First-principles data

formula	symmetry	system	lab value	functional	remark	result
AlCo3	P-6m2	-	-	PBE	-	mass density 7.321 g cm⁻³; mean NN distance 2.465 Å; cell parameter a 2.601 Å; unit-cell edge length c 7.889 Å; average distance from the Al site to its 12 nearest neighbors 2.554 Å
Lu2GaScSe6	P-6m2	-	-	LDA	-	mass density 6.204 g cm⁻³; mean NN distance 2.596 Å; cell parameter a 4.256 Å; unit-cell edge length c 16.01 Å; mean first-shell distance at the Se site 2.639 Å
Hf1 Nb2 O6	I4/mmm	-	-	PBEsol	-	mass density 8.294 g cm⁻³; mean NN distance 2.148 Å; cell parameter a 3.525 Å; unit-cell edge length c 14.83 Å; average distance from the Nb site to its 8 nearest neighbors 2.147 Å
Sr2RuBiO6	P4/mmm	-	-	PBEsol	-	mass density 6.925 g cm⁻³; mean NN distance 2.168 Å; cell parameter a 4.088 Å; unit-cell edge length c 8.339 Å; average distance from the Bi site to its 6 nearest neighbors 2.091 Å
CuInClBr	Amm2	-	-	rev-vdW-DF2	doubtful	mass density 4.876 g cm⁻³; unit-cell edge length c 14.75 Å
Hf1 Se6 Zr2	P-3m1	-	-	LDA	-	mass density 6.955 g cm⁻³; mean NN distance 2.744 Å; cell parameter a 4.300 Å; unit-cell edge length c 12.45 Å; average distance from the Se site to its 4 nearest neighbors 2.803 Å
cubic perovskite SrTiO3	-	-	density 5.12 g/cm³ (tausonite, cubic perovskite), a = 3.905 Å (cubic perovskite, above 105 K)	LDA	-	mass density 5.334 g cm⁻³; mean NN distance 2.085 Å; cell parameter a 3.851 Å; average distance from the Sr site to its 12 nearest neighbors 2.723 Å
S2 Se2 V1 W1	P-6m2	-	-	PBE+D3(BJ)	-	mass density 6.985 g cm⁻³; mean NN distance 2.444 Å; cell parameter a 3.219 Å; unit-cell edge length c 12.10 Å; average distance from the W site to its 6 nearest neighbors 2.524 Å
C2 Si1 V1	P3m1	-	-	PBEsol	-	mass density 3.940 g cm⁻³; mean NN distance 1.901 Å; cell parameter a 3.111 Å; unit-cell edge length c 15.54 Å; average distance from the V site to its 4 nearest neighbors 1.942 Å
P2 Pb1 Sn1	R3m	-	-	PBE	-	mass density 4.888 g cm⁻³; mean NN distance 2.583 Å; cell parameter a 4.064 Å; unit-cell edge length c 27.63 Å; mean first-shell distance at the P site 2.633 Å
HgZn3SeSTe2	Cm	-	-	PBE	-	mass density 5.827 g cm⁻³; mean NN distance 2.515 Å; cell parameter a 8.537 Å; lattice parameter b 8.502 Å; unit-cell edge length c 5.991 Å; angle between the a and c axes of the conventional cell 90.07 deg
HfSnSe4	Cmmm	-	-	PBEsol	-	mass density 6.460 g cm⁻³; mean NN distance 2.635 Å; cell parameter a 8.878 Å; lattice parameter b 9.049 Å; unit-cell edge length c 3.923 Å; average distance from the Se site to its 3 nearest neighbors 2.664 Å
perovskite RbMnF3	Pm-3m	-1% isotropic strain within the (001) plane	unstrained RbMnF3 (Pm-3m): density 4.3 g/cm³ (298 K, X-ray density)	PBEsol	-	mass density 4.458 g cm⁻³; mean NN distance 2.262 Å; minimum first-shell distance around Rb 2.944 Å; d_max from Rb to its first coordination shell 2.972 Å; strain along the (001) plane normal 0.841 %
HfZr2SnO8	Pmm2	-	-	PBEsol	-	mass density 7.538 g cm⁻³; mean NN distance 2.055 Å; cell parameter a 3.572 Å; lattice parameter b 3.577 Å; unit-cell edge length c 10.48 Å; average distance from the Sn site to its 4 nearest neighbors 2.060 Å
WReS4	P-6m2	-	-	PBE+D3(BJ)	-	mass density 8.029 g cm⁻³; mean NN distance 2.402 Å; cell parameter a 3.150 Å; unit-cell edge length c 11.99 Å; average distance from the W site to its 6 nearest neighbors 2.408 Å
Ag3 Bi1 Se3	R3c	-	-	PBE	-	mass density 7.113 g cm⁻³; mean NN distance 2.621 Å; cell parameter a 11.97 Å; unit-cell edge length c 8.683 Å; average distance from the Bi site to its 3 nearest neighbors 2.765 Å
Mo1 O1 S1	F-43m	-	-	PBE	-	mass density 5.671 g cm⁻³; mean NN distance 2.392 Å; cell parameter a 5.525 Å; average distance from the Mo site to its 8 nearest neighbors 2.392 Å
Hf1 Se4 Zr1	Pmmn	-	-	PBE	-	mass density 6.731 g cm⁻³; mean NN distance 2.685 Å; cell parameter a 4.629 Å; lattice parameter b 4.630 Å; unit-cell edge length c 13.48 Å; average distance from the Se site to its 2 nearest neighbors 2.685 Å
wurtzite AlN	-	-	density 3.26 g/cm³ (hexagonal, theoretical), a = 3.112, c = 4.982 Å (300 K)	rVV10	-	mass density 3.172 g cm⁻³; mean NN distance 1.907 Å; cell parameter a 3.136 Å; unit-cell edge length c 5.040 Å; minimum pair distance r_min around Al sites 1.907 Å
Br1 Mg2 Sb1	R-3m	-	-	PBE	-	mass density 3.824 g cm⁻³; mean NN distance 2.931 Å; cell parameter a 4.325 Å; unit-cell edge length c 20.12 Å; average distance from the Sb site to its 6 nearest neighbors 2.842 Å
Cs1 Ga1 O2	P4/mmm	-	-	rev-vdW-DF2	-	mass density 5.361 g cm⁻³; mean NN distance 2.223 Å; cell parameter a 3.851 Å; unit-cell edge length c 4.901 Å; average distance from the Cs site to its 4 nearest neighbors 3.116 Å
Be1 Cd1 S8 Zn6	P-42m	-	-	PBE	-	mass density 3.992 g cm⁻³; mean NN distance 2.302 Å; cell parameter a 5.429 Å; unit-cell edge length c 10.87 Å; average distance from the Be site to its 4 nearest neighbors 2.152 Å
Ge1 Pt4 Si1	P-6m2	-	-	PBE	-	mass density 15.64 g cm⁻³; mean NN distance 2.548 Å; cell parameter a 4.157 Å; unit-cell edge length c 6.251 Å; mean first-shell distance at the Pt site 2.850 Å
Nb1 O8 Zr3	R-3m	-	-	PBEsol	-	mass density 6.423 g cm⁻³; mean NN distance 2.167 Å; cell parameter a 3.565 Å; unit-cell edge length c 34.86 Å; average distance from the Nb site to its 8 nearest neighbors 2.151 Å
Bi1 Li7 O6	R3	-	-	PBEsol	-	mass density 4.271 g cm⁻³; mean NN distance 1.929 Å; cell parameter a 5.624 Å; unit-cell edge length c 15.05 Å; average distance from the Bi site to its 6 nearest neighbors 2.124 Å
Ba2SrZr3O9	Pmm2	-	-	PBE	-	mass density 5.783 g cm⁻³; mean NN distance 2.249 Å; cell parameter a 4.208 Å; lattice parameter b 12.62 Å; unit-cell edge length c 4.218 Å; average distance from the Zr site to its 5 nearest neighbors 2.099 Å
F6 K2 Ru1 Tl1	Fm-3m	-	-	PBE	-	mass density 4.212 g cm⁻³; mean NN distance 2.326 Å; cell parameter a 9.224 Å; average distance from the Ru site to its 6 nearest neighbors 2.017 Å
SnTeSeO8	P3m1	-	-	PBE+D3(BJ)	-	mass density 4.338 g cm⁻³; mean NN distance 1.762 Å; cell parameter a 5.618 Å; unit-cell edge length c 6.349 Å; average distance from the Se site to its 4 nearest neighbors 1.666 Å
Al1 Ga1 P2	P3m1	-	-	PBEsol	-	mass density 3.245 g cm⁻³; mean NN distance 2.359 Å; cell parameter a 3.847 Å; unit-cell edge length c 6.334 Å; average distance from the P site to its 4 nearest neighbors 2.362 Å
Ga1 Sb1 Te3	C2/m	-	-	PBE+D3(BJ)	-	mass density 6.613 g cm⁻³; mean NN distance 2.814 Å; cell parameter a 15.30 Å; lattice parameter b 4.142 Å; unit-cell edge length c 9.112 Å; angle between the a and c axes of the conventional cell 92.62 deg
Co1 Ge1 Pd1	P4/nmm	-	-	r²SCAN	-	mass density 9.717 g cm⁻³; mean NN distance 2.400 Å; cell parameter a 3.593 Å; unit-cell edge length c 6.300 Å; average distance from the Co site to its 12 nearest neighbors 2.606 Å
Si1 Ti1 V1	F-43m	-	-	PBEsol	-	mass density 4.027 g cm⁻³; mean NN distance 2.571 Å; cell parameter a 5.937 Å; average distance from the Ti site to its 8 nearest neighbors 2.571 Å